Calculations on a sheet of NbS2Br2 (C2/m) (3 layers) with rVV10 yield an ionization potential of 5.64 eV. Calculations on the (100) surface of BaMgBiH (P4/nmm) (9.4 Å film) with LDA yield an ionization potential of 3.54 eV. Calculations on a freestanding sheet of tetragonal CrCu2Se4 (I-42m) (2 layers) with HSE06 yield an ionization potential of 5.42 eV. With GGA-PBEsol, we obtain for the tetragonal AgCd2GaO4(100) surface (I-42m) (12.8 Å film) an ionization potential of 6.77 eV. Calculations on a (010)-oriented surface of orthorhombic stannous sulfide (SnS) (P2_12_12_1) (14.8 Å film) with GGA-PBEsol yield an ionization potential of 4.85 eV. When SnS (Pnma) is measured, the ionisation energy is 4.71 eV (single crystal, 300 K, XPS). With GGA-PBEsol, we obtain for the rhombohedral Cd3Mg2Se3Te2(11-20) surface (R3m) (4.4 Å film) an ionization potential of 5.79 eV. With HSE06, we obtain for a freestanding sheet of hexagonal MoSeTe (P6_3mc) (1 layer) (remark: doubtful) an ionization potential of 5.90 eV. Calculations on the orthorhombic MgO2Sn(010) surface (Ama2) (9.3 Å film) with GGA-PBEsol yield an ionization potential of 4.42 eV. Calculations on the tetragonal Mg5Se4Te(100) surface (I-4m2) (8.6 Å film) with MS0 yield an ionization potential of 5.79 eV. Calculations on the monoclinic As3Ga6P2Sb(010) surface (Cm) (12.0 Å film) with GGA-PBEsol yield an ionization potential of 4.97 eV. Calculations on a sheet of SnSSe (C2/c) (1 layer) with rVV10 yield an ionization potential of 6.42 eV. With rVV10, we obtain for a freestanding sheet of monoclinic AsCuF5 (C2/c) (1 layer) (remark: not the ground state) an ionization potential of 8.12 eV. Calculations on the trigonal S5SeZn6(10-10) surface (P31m) (17.2 Å film) with GAM yield an ionization potential of 6.10 eV. With HSE06, we obtain for the monoclinic AsBaF(010) surface (C2/m) (4.5 Å film) an ionization potential of 2.99 eV. With vdW-DF-C09, we obtain for the (100) surface of CsRbCaCl4 (I4mm) (13.3 Å film) an ionization potential of 5.84 eV. With HSEsol, we obtain for the orthorhombic InPoRb(001) surface (Cmcm) (13.8 Å film) (remark: doubtful: this k-mesh is coarse for a metal) an ionization potential of 3.56 eV. Calculations on a film with its surfaces parallel to the (010) planes of Ca2O6PbSn (about 12 Å thick (on the ordered crystal's own axes), with Se for the outermost O) with rMS-RPBEl yield an ionization potential of 6.34 eV. With r²SCAN, we obtain for the monoclinic Cu2HfS2Se(001) surface (C2/m) (13.3 Å film) an ionization potential of 4.60 eV. Calculations on the rhombohedral AlCoLa2O6(11-20) surface (R-3) (10.7 Å film) with r²SCAN yield an ionization potential of 5.55 eV. With TASK, we obtain for a sheet of Sr2CaI6 (C2/m) (1 layer) an ionization potential of 7.39 eV. With GGA-PBEsol, we obtain for the trigonal AsGa2InN2(11-20) surface (P3m1) (7.1 Å film) an ionization potential of 5.01 eV. With SG4, we obtain for the (010) surface of Sr2ZrSnO6 (P21/c) (8.7 Å film) an ionization potential of 5.66 eV. Calculations on the monoclinic AlGa4InSb6(010) surface (Cm) (6.5 Å film) with HISS+SOC yield an ionization potential of 5.48 eV. Calculations on the trigonal Li2N2Ti(11-20) surface (P-3m1) (6.1 Å film) with GGA-PBEsol yield an ionization potential of 3.78 eV. Calculations on a freestanding sheet of monoclinic HfS2Se2Zr (P2_1/m) (1 layer) with r²SCAN+D3(BJ)-ATM yield an ionization potential of 6.23 eV. With r²SCAN+rVV10, we obtain for a freestanding sheet of 2H-stannic sulfide (3 layers) an ionization potential of 7.06 eV. In the lab, SnS2 (P-3m1) shows an ionisation energy of 6.44 eV (single crystal, 300 K, slight surface contamination, possible band bending, XPS). Calculations on the (11-20) surface of HgGaSbTe (R3m) (4.4 Å film) with r²SCAN+D3(BJ) yield an ionization potential of 5.23 eV. Calculations on a freestanding sheet of rhombohedral SSb2Se2 (R3m) (3 layers) with LDA (remark: doubtful) yield an ionization potential of 5.98 eV. With GGA-PBEsol, we obtain for the (11-20) surface of NaGeBiTe3 (P3m1) (10.8 Å film) an ionization potential of 4.59 eV. Calculations on the (100) surface of Bi2Se2Te (Immm) (10.6 Å film) with HSE12s yield an ionization potential of 5.34 eV. With r²SCAN+D3(BJ), we obtain for the (100) surface of In4GaAs2Sb3 (I-4m2) (8.9 Å film) an ionization potential of 4.71 eV. Calculations on the trigonal O6PtSrTe(11-20) surface (P312) (7.9 Å film) with TM yield an ionization potential of 5.70 eV.